At the PBEsol level, adsorbed atomic C on the (111) surface of Rh in Fm-3m (unreconstructed, with the B step (close-packed, with a triangular microfacet), on the vicinal (332) surface with terraces 12.3 Å wide, one C per 8.0 Å of step, with C in the terrace's middle, in an fcc hollow, bonded to 3 Rh of the terrace) (remark: not checked against measurements; on a coarse k-mesh; may be a saddle) shows an energy above its best site in the terrace's middle of 0.27 eV.

According to HISS, Si-site B complexed with H in the vicinity of the Si(001)–SiO2 interface (Si side of interface 1, d = 7.8 Å) (remark: one site in one model; not checked against measurements) has a passivation reaction energy (negative if exothermic) exchanging atoms with H2 molecules (Fermi level at mid-gap of Si) of 0.36 eV.

At the r2SCAN+rVV10 level, 2H-MoS2 (P63/mmc) with O on 6.25% of the S sites (2.3×10²¹ cm⁻³) (bulk layered crystal, periodic array of neutral dopants, at the undoped r2SCAN+rVV10 lattice) (remark: not checked against measurements) shows a mean linear lattice strain if the cell were freed of -0.552 %, a lattice strain along c if the cell were freed of 0.037 %, a lattice strain perpendicular to c if the cell were freed of -0.847 %, a linear lattice strain per dopant density of -2.39 Å³ and a calculated change in the band gap from the dopants' lattice strain alone of 0.017 eV.

According to r2SCAN+rVV10, the band of the antisymmetric C-H stretch of CH3 bonded to Al and Ru (one mode per cell) at the reacting site after the step AlMe3 → AlMe2* + Me* on pristine Ru(0001) (A_cell = 1.0 nm²) (remark: the product may have lower forms) has a mean length of the stretching bonds of 1.100 Å and a Cartesian force constant between the bond's two atoms (along the bond) of 28.8 eV/Å².

According to r²SCAN, substitutional Pb at the Σ5(210)[001] symmetric tilt grain boundary in fcc Cu (one Pb per 0.14 nm² of grain boundary, 0 K tensile test along the boundary normal without Poisson contraction, 30-site bicrystal, smallest width 3.6 Å, boundary separation 12 Å, strain referenced to the pristine bicrystal length, tensile positive) (remark: not fully relaxed) has a normal stress (at 24% strain) of 5.9 GPa and a normal stress (at 27% strain) of 6.1 GPa.

According to r2SCAN ΔSCF on HSE06 geometries, an O atom (bonded to 3 Al at 1.78 to 1.88 Å; 2.6 Å from the defect's centre; 5.4 Å into the amorphous Al2O3 from the interface) at an O vacancy (charge -2; 5.2 Å into the amorphous Al2O3 from the interface) in a stack of amorphous Al2O3 on amorphous SiO2 (remark: atoms' shifts narrowly missed their lab check; one small model of the interface) has a core-level O 1s binding-energy shift (relative to the same atom without the defect) of -0.96 eV.

At the HSE06 level, the carbon-scandium pair (C_O–Sc_Hf) in ferroelectric orthorhombic HfO2 (ground-state configuration in each charge state) (remark: not checked against measurements) shows a relaxation volume (charge -1, Fermi level at the valence band top) of 6.9 Å³, a relaxation volume (charge -1, Fermi level at the conduction band bottom) of 5.5 Å³, a slope of the formation energy with tensile biaxial strain in the (001) plane (charge -1, Fermi level at the valence band top) of -73 meV/% and a slope of the formation energy with tensile strain under uniaxial stress along [100] (charge -1, Fermi level at the valence band top) of 76 meV/%.

At the r2SCAN+rVV10 level, a tetragonal KNbO3(001) thin film (space group P4mm) with rhodium (001) top and bottom electrodes shorted together (16 cation-plane slab terminated by NbO2 at the bottom and KO at the top, Rh electrodes (fcc) strained in-plane to the film, abrupt interfaces, single domain, P up (away from the bottom interface), planes counted starting at the interface P points away from) (remark: not checked against measurements) shows a mean cation Bader charge in cation plane 13 of 2.85 e, a mean cation Bader charge in cation plane 14 of 0.83 e, a mean cation Bader charge in cation plane 15 of 2.80 e and a mean cation Bader charge in cation plane 16 of 0.78 e.

According to RPBE//r2SCAN+rVV10, the reaction I(g) → I(surface) on I-adsorbed Al(100) (θ = 9.4 I/nm², initially adsorbate-free surface) (A = 1.27 nm² per surface cell) (remark: r2SCAN+rVV10 missed its lab check; a rebuilt layer, which a real surface needn't reach) has a mean reaction energy (from zero up to this coverage) of -1.94 eV.

According to HSE06 on r2SCAN geometries, an O atom (bonded to 3 In and 1 Zn; 2.79 Å from the defect) at interstitial H (charge -1; as H on metal; nearest metals In at 1.8 Å, Zn at 1.9 Å, In at 2.8 Å, Zn at 2.9 Å and In at 2.9 Å) in amorphous ternary oxide containing indium and zinc in a mole ratio of 5 to 1 (remark: such values missed their lab check; a learned potential made the glass; usually not the lowest form at this charge; the sign means little, as η is near 1) has a quadrupole coupling C_Q of ¹⁷O of 2.19 MHz.

According to HSE06, Li on Al's site next to a vacancy of N in wurtzite AlN in P63mc (charge +2, spin 1/2, about Cs symmetry, nucleus: Al with 4 N at 1.87 to 1.88 Å, 1.88 Å from the atom with the most spin) has a quadrupole coupling eQVzz/h of ²⁷Al of -2.42 MHz, a field-gradient asymmetry η of 0.41, a net spin on the atom (in its Voronoi cell) of 0.000 electrons, a net s spin on the atom (in its PAW sphere) of -0.003 electrons, a net p spin on the atom (in its PAW sphere) of -0.005 electrons and a net d spin on the atom (in its PAW sphere) of 0.005 electrons.

According to r2SCAN on HSE06 geometries, the gallium-oxygen pair (Ga_Si–O_i) in 4H-SiC (4H polytype, charge 0, spin 1/2, on the quasi-cubic site of Si, about Cs symmetry, nucleus: Si with 4 C at 1.86 to 1.89 Å, 4.46 Å from the atom with the most spin, mean of 2 alike) has a net spin on the atom (in its Voronoi cell) of 0.008 electrons.

At the r2SCAN+rVV10 level, a free-standing (111) film of 6 cation layers cut from monoclinic (P21/c) HfO2 (bare, doped with 2 Gd for Hf and 1 O vacancy per 49 Å² cell, dopants in the second cation layer) (remark: not checked against measurements) shows a mean effective coordination number of Gd of 6.55, a mean bond length of Gd of 2.312 Å, a mean Bader charge of Gd of 2.13 e, a shortest distance from Gd to Gd of 3.54 Å, a shortest distance from Gd to O vacancy of 3.50 Å and a mean change in the bond vectors far from the dopants of 0.04 Å.

According to HISS, a vacancy of Si next to interstitial H in β-Si3N4 in P63/m (net spin 1 μB at charge -2 and 0 μB at charge -3) (remark: one charge is never the lowest (negative U); such barriers missed their lab check, and real ones can be far lower) has a classical capture barrier from the configuration-coordinate curves (electron capture at charge -2) of 1.88 eV, a Marcus capture barrier (electron capture at charge -2) of 2.02 eV and a Marcus capture barrier (hole capture at charge -3) of 0.88 eV.

At the RPBE on r2SCAN geometries level, vacancy-mediated palladium diffusion in RhAl in Pm-3m (substitutional on the Rh site, paired with a Rh vacancy, chemical potentials limited by the elemental phases or spontaneous vacancy formation, competing compounds neglected) (remark: the same calculation in r2SCAN missed its lab check; an upper bound; diffusion in real samples may be far faster) shows an activation energy of diffusion with equilibrium vacancies (Rh-rich) of 4.60 eV and an activation energy of diffusion with equilibrium vacancies (Al-rich) of 3.01 eV.

At the r2SCAN ΔSCF level, an O atom (neighbours Ga at 1.87 Å (which has 4 O), Ga at 1.88 Å (4 O), Ga at 1.92 Å (4 O); 2.9 Å from the defect) at an O vacancy (charge 0; the missing O was bonded to 1 In and 2 Ga; nearest metals Ga at 1.6 Å, In at 1.7 Å, Ga at 2.8 Å, Ga at 3.2 Å and Ga at 3.6 Å) in In-Ga-Zn oxide (amorphous, 2:3:1 metal atomic ratio) (remark: not checked against measurements; a learned potential made the glass; includes a lasting rearrangement of the glass) shows a core-level O 1s binding-energy shift (relative to its element's mean in the defect-free film) of 1.25 eV.